DFT results

Ti2TaPt9 (#123); r2SCAN with spin–orbit coupling; orbital moments (spins along a, Ta) -0.023 μB